Calculated properties

According to r2SCAN+SOC, Cu substituting for Mg in Mg2AuIn (P4/mmm) (1 in 16) has a ΔE_sub of 1.02 eV.

According to HSE06, the monoclinic BaAgSbSe₃(010) surface (P2₁/m, no. 11) (slab thickness = 10.6 Å) has a calculated minimum direct band gap of 1.608 eV.

At the PET-OMAD-S (machine-learned potential) level, monoclinic La₄RuZn₂ (C2/m, no. 12) shows a Voigt–Reuss–Hill shear modulus of 13.53 GPa, a VRH-averaged elastic modulus E of 37.49 GPa, a ν_VRH of 0.385, a polycrystalline longitudinal elastic wave velocity vl of 3.088 km/s, an aggregate shear-wave velocity VS of 1.335 km/s and a Debye temperature from elastic constants of 154.4 K.

According to PBEsol, the rhombohedral RuNiCu₂(11-20) surface (R3m, no. 160) (slab thickness = 6.4 Å) has a calculated bandgap energy of 0.00 eV.

According to r2SCAN+D3(BJ), a two-dimensional structure of monoclinic ordered Hf₀.₅Ti₀.₅S₀.₅Se₁.₅ (C2/m, no. 12) (1L) has an avg. NN distance rNN of 2.523 Å, a thickness excluding van der Waals radii of 3.160 Å, an a-axis lattice constant of 3.628 Å and a lattice constant b of 6.274 Å.

At the r²SCAN level, the Vac_{Fe}⁰ defect in monoclinic FePd₃Au (C2/c, no. 15) (cell size N_atoms = 30) shows a density of electronic states g(E) within roughly 0.4 eV on either side of the Fermi level of 0.675 states/eV per atom, a spin polarization ratio near the Fermi energy of -47.10 %, a total spin magnetic moment of the cell of 21.3 μ_B and a maximum site-projected spin moment of 3.579 μ_B.

According to HSE06, monoclinic SrAg₄In₈ (C2/m, no. 12) has a density of electronic states g(E) within roughly 0.4 eV on either side of the Fermi level of 0.283 states/eV per atom.

At the HSE06 level, the tetragonal IrAu₂Zn₅(100) surface (I4/mmm, no. 139) (slab thickness = 4.0 Å) (remark: doubtful: the cells may differ in a second way, such as a distortion that only some of them made, so their differences needn't come from the stated change) shows a WF of 4.26 eV.

According to PBEsol, the Vac_{Mg}⁰ defect in trigonal MgZrPd (P31m, no. 157) (cell size N_atoms = 27) has a density of electronic states g(E) within roughly 0.4 eV on either side of the Fermi level of 0.787 states/eV per atom.

At the PBEsol level, the tetragonal CrPd₈(100) surface (I4/mmm, no. 139) (slab thickness = 16.4 Å) (remark: not the ground state) shows a density of electronic states g(E) within roughly 0.2 eV on either side of the Fermi level of 1.697 states/eV per atom, a spin polarization ratio near the Fermi energy of 36.51 % and a maximum site-projected spin moment of 2.744 μ_B.

According to r²SCAN, the (11-20) surface of CrTiHfN3 (P3m1) (7.7 Å film) (remark: not the ground state; doubtful) has a WF of 3.54 eV.

At the LDA level, a two-dimensional structure of monoclinic ZrPtSe₄ (C2/m, no. 12) (2-layer) shows a calculated bandgap energy of 0.49 eV.

According to r2SCAN+D3(BJ), Br substituting for Te in 1T-HfTe2 (P-3m1) (1 in 18) has a density of electronic states g(E) within roughly 0.4 eV on either side of the Fermi level of 0.266 states/eV per atom.

At the LDA level, the As_{S} defect (site 3 of 5) in monoclinic NaPS₃ (P2₁/m, no. 11) (on 1 of 24 sublattice sites) shows a total spin magnetic moment of the cell of 1 μ_B and a maximum site-projected spin moment of 0.287 μ_B.

At the PBEsol level, Ga substituting for Al (site 3 of 3) in InAl3PAs3 (Pmm2) (1 in 12) shows a ΔE_sub of 0.33 eV.

At the r2SCAN+D3(BJ) level, hexagonal Ba₄GaGe₇ (P-6m2, no. 187) (remark: doubtful: it includes the strain energy of another functional's geometry) shows a heat of formation of -0.56 eV per atom.